Formula  System  Functional  Remark  Depth of the (+1/-1) level below the conduction band edge with each charge state at its most stable site and only the hydride counted at -1 [eV]  CTL (+1/-1) depth from the CBM, most stable site at each charge [eV]
interstitial H in amorphous In-W oxide (In:W = 5:1)  mean over samples  HISS  a learned potential made the glass; not checked against measurements; single trapped electrons weren't searched, and may be lower in hybrids  -0.36  -0.01